Simulation summary

Au3Cd intermetallic (space group Pm-3m), at 6 GPa by AM05 → density of states N(E) averaged over approximately EF ± 0.2 eV 0.301 states/eV per atom